Calculated properties

| Formula | Method | Remark | Work of separation [J/m2] |
|---|---|---|---|
| Pm-3m LiTl(110) on R-3c Ga2O3(0001), fit 3 | r2SCAN+rVV10 | this method failed a lab check: work of separation | 1.91 |